DFT results

- amorphous 3:1:2 indium-gallium-zinc oxide, In atom (bonded to 5 O; 3.75 Å from the defect) at an O vacancy (charge +2; the missing O was bonded to 1 In and 3 Zn; nearest metals Zn at 2.2 Å, In at 2.3 Å, Zn at 2.5 Å, Zn at 2.5 Å and Zn at 3.4 Å): r2SCAN meta-GGA (remark: such values missed their lab check, which had only other elements; a learned potential made the glass) quadrupole coupling C_Q of ¹¹⁵In 233 MHz, field-gradient asymmetry η 0.28
- amorphous In-Ga-Zn oxide (In:Ga:Zn = 5:1:6), In atom (bonded to 5 O; 3.02 Å from the defect) at interstitial H (charge -1; as a hydroxyl; nearest metals Zn at 2.4 Å, Ga at 2.5 Å, Zn at 2.6 Å, In at 2.8 Å and In at 3.0 Å): LAK on r²SCAN geometries (remark: such values missed their lab check, which had only other elements; a learned potential made the glass; it may ionize in a larger cell; metals trap two of the electrons, and in HSE06 such forms are almost never as stable as charge +1) quadrupole coupling C_Q of ¹¹⁵In 224 MHz
- In2O3 in the amorphous phase, In atom (bonded to 5 O at 2.04 to 2.36 Å), defect-free quenched configuration #1: LAK on r²SCAN geometries (remark: such values missed their lab check, which had only other elements; a learned potential made the glass) quadrupole coupling C_Q of ¹¹⁵In -282 MHz
- amorphous In-Ga oxide (In:Ga = 1:1), In atom (bonded to 6 O at 2.06 to 2.36 Å), defect-free, quenched sample 1: r²SCAN with semicore states (remark: such values missed their lab check, which had only other elements; a learned potential made the glass) quadrupole coupling C_Q of ¹¹⁵In -258 MHz
- amorphous indium-zinc oxide (5:1 In:Zn), In atom (bonded to 6 O; 3.91 Å from the defect) (the higher in coupling of 2 such) at an O vacancy holding two H (charge 0; as two H on metals; the missing O was bonded to 4 In and 1 Zn; nearest metals Zn at 1.7 Å, In at 2.4 Å, In at 2.6 Å, In at 2.7 Å and In at 2.7 Å): LAK on r²SCAN geometries (remark: such values missed their lab check, which had only other elements; a learned potential made the glass) quadrupole coupling C_Q of ¹¹⁵In 227 MHz
- amorphous In-Ga oxide (In:Ga = 2:1), In atom (bonded to 5 O; to 6 O without the defect; 2.69 Å from the defect) at an O vacancy (charge +2; the missing O was bonded to 2 In and 2 Ga; nearest metals Ga at 2.2 Å, In at 2.6 Å, In at 2.7 Å, Ga at 2.7 Å and Ga at 3.4 Å): r2SCAN meta-GGA (remark: such values missed their lab check, which had only other elements; a learned potential made the glass) quadrupole coupling C_Q of ¹¹⁵In -187 MHz, field-gradient asymmetry η 0.68
- amorphous indium-gallium oxide (3:1 In:Ga), In atom (bonded to 5 O; 3.21 Å from the defect) at an O vacancy (charge +2; the missing O was bonded to 4 In; nearest metals In at 2.4 Å, In at 2.5 Å, In at 2.6 Å, In at 3.1 Å and In at 3.2 Å): HSE06 on r²SCAN geometries (remark: such values missed their lab check, which had only other elements; a learned potential made the glass; includes a lasting rearrangement of the glass) quadrupole coupling C_Q of ¹¹⁵In 184 MHz
- amorphous In-Ga-Zn oxide (In:Ga:Zn = 1:2:1), In atom (with a share of the trapped electrons; neighbours O at 2.10, 2.30, 2.37 and 2.59 Å; nearest metal In at 2.76 Å; 1.81 Å from the defect) at an O vacancy (charge 0; the missing O was bonded to 3 In; nearest metals In at 1.8 Å, In at 2.0 Å, In at 2.6 Å, Ga at 3.4 Å and Ga at 4.0 Å): HSE06 on r²SCAN geometries (remark: such values missed their lab check, which had only other elements; a learned potential made the glass; includes a lasting rearrangement of the glass) quadrupole coupling C_Q of ¹¹⁵In -386 MHz, field-gradient asymmetry η 0.50
- amorphous 3:1:1 indium-gallium-zinc oxide, In atom (with a share of the trapped electrons; neighbours O at 2.13, 2.18 and 2.34 Å; nearest metal Zn at 2.61 Å; 2.87 Å from the defect) at interstitial H (charge -1; as a hydroxyl; nearest metals In at 2.7 Å, In at 2.8 Å, In at 2.9 Å, Ga at 2.9 Å and Zn at 3.1 Å): HSE06 on r²SCAN geometries (remark: such values missed their lab check, which had only other elements; a learned potential made the glass; it may ionize in a larger cell; metals trap two of the electrons, and in HSE06 such forms are almost never as stable as charge +1; includes a lasting rearrangement of the glass) quadrupole coupling C_Q of ¹¹⁵In 284 MHz, field-gradient asymmetry η 0.76
- amorphous InGaZnO4, In atom (bonded to 5 O and 1 H; to 6 O without the defect; 2.09 Å from the defect) at an O vacancy holding one H (charge +1; as H on metal; the missing O was bonded to 3 In and 1 Zn; nearest metals Zn at 1.8 Å, In at 2.2 Å, In at 2.3 Å, In at 2.5 Å and Zn at 3.0 Å): LAK on r²SCAN geometries (remark: such values missed their lab check, which had only other elements; a learned potential made the glass) quadrupole coupling C_Q of ¹¹⁵In -222 MHz
- amorphous indium-zinc oxide (1:1 In:Zn), In atom (bonded to 5 O; 3.20 Å from the defect) at an O vacancy holding two H (charge +2; as one H on metal and a hydroxyl; the missing O was bonded to 4 In; nearest metals In at 2.0 Å, In at 2.1 Å, In at 2.4 Å, In at 2.6 Å and In at 3.5 Å): r2SCAN meta-GGA (remark: such values missed their lab check, which had only other elements; a learned potential made the glass) quadrupole coupling C_Q of ¹¹⁵In 93 MHz, field-gradient asymmetry η 0.43
- amorphous In-Ga-Zn oxide (In:Ga:Zn = 4:1:1), In atom (bonded to 6 O; 3.75 Å from the defect) at an O vacancy holding one H (charge -1; as H on metal; the missing O was bonded to 3 In and 1 Zn; nearest metals Zn at 1.6 Å, In at 2.1 Å, In at 2.2 Å, In at 3.6 Å and In at 3.7 Å): r2SCAN meta-GGA (remark: such values missed their lab check, which had only other elements; a learned potential made the glass; it may ionize in a larger cell; metals trap two of the electrons, and in HSE06 such forms are almost never as stable as charge +1; includes a lasting rearrangement of the glass) quadrupole coupling C_Q of ¹¹⁵In 180 MHz, field-gradient asymmetry η 0.64
- amorphous indium-zinc oxide (1:2 In:Zn), In atom (bonded to 5 O at 2.05 to 2.23 Å), defect-free quenched configuration #1: r²SCAN with semicore states (remark: such values missed their lab check, which had only other elements; a learned potential made the glass) quadrupole coupling C_Q of ¹¹⁵In 130 MHz
- amorphous 4:2:3 indium-gallium-zinc oxide, In atom (bonded to 6 O; 3.86 Å from the defect) at an O vacancy holding one H (charge +1; as H on metal; the missing O was bonded to 1 In, 1 Ga and 2 Zn; nearest metals Zn at 1.8 Å, Zn at 2.1 Å, In at 2.5 Å, Ga at 2.9 Å and Zn at 3.4 Å): r2SCAN meta-GGA (remark: such values missed their lab check, which had only other elements; a learned potential made the glass) quadrupole coupling C_Q of ¹¹⁵In -189 MHz, field-gradient asymmetry η 0.49
- amorphous 2:1:1 indium-gallium-zinc oxide, In atom (bonded to 5 O at 2.08 to 2.28 Å), defect-free quenched configuration #1: r2SCAN meta-GGA (remark: such values missed their lab check, which had only other elements; a learned potential made the glass; the sign means little, as η is near 1) quadrupole coupling C_Q of ¹¹⁵In 141 MHz, field-gradient asymmetry η 0.91
- amorphous 3:2:1 indium-gallium-zinc oxide, In atom (bonded to 5 O; 3.49 Å from the defect) at interstitial H (charge +1; as a hydroxyl; nearest metals Ga at 2.4 Å, Ga at 2.7 Å, In at 2.8 Å, Ga at 3.1 Å and Ga at 3.4 Å): HSE06 on r²SCAN geometries (remark: such values missed their lab check, which had only other elements; a learned potential made the glass) quadrupole coupling C_Q of ¹¹⁵In 245 MHz
- amorphous 10:1:1 indium-gallium-zinc oxide, In atom (bonded to 5 O at 2.10 to 2.19 Å), defect-free quenched configuration #2: r²SCAN with semicore states (remark: such values missed their lab check, which had only other elements; a learned potential made the glass) quadrupole coupling C_Q of ¹¹⁵In 165 MHz
- amorphous 2:1:3 indium-gallium-zinc oxide, In atom (bonded to 5 O; 3.68 Å from the defect) at an O vacancy (charge +2; the missing O was bonded to 2 In and 1 Zn; nearest metals Zn at 2.1 Å, In at 2.2 Å, In at 2.3 Å, In at 3.3 Å and Zn at 3.5 Å): r2SCAN meta-GGA (remark: such values missed their lab check, which had only other elements; a learned potential made the glass) quadrupole coupling C_Q of ¹¹⁵In 99 MHz, field-gradient asymmetry η 0.72
- amorphous In-Zn oxide (In:Zn = 2:1), In atom (bonded to 6 O at 2.05 to 2.42 Å), defect-free, quenched sample 1: LAK on r²SCAN geometries (remark: such values missed their lab check, which had only other elements; a learned potential made the glass) quadrupole coupling C_Q of ¹¹⁵In -326 MHz
- amorphous 2:2:1 indium-gallium-zinc oxide, In atom (bonded to 5 O at 2.04 to 2.53 Å), defect-free quenched configuration #6: HSE06 on r²SCAN geometries (remark: such values missed their lab check, which had only other elements; a learned potential made the glass) quadrupole coupling C_Q of ¹¹⁵In -234 MHz
- amorphous indium-zinc oxide (1:3 In:Zn), In atom (bonded to 6 O; to 4 O without the defect; 3.99 Å from the defect) at interstitial H (charge -1; as H on metal; nearest metals Zn at 1.7 Å, Zn at 1.7 Å, Zn at 2.6 Å, Zn at 2.6 Å and Zn at 2.7 Å): LAK on r²SCAN geometries (remark: such values missed their lab check, which had only other elements; a learned potential made the glass; usually not the lowest form at this charge; the sign means little, as η is near 1) quadrupole coupling C_Q of ¹¹⁵In -182 MHz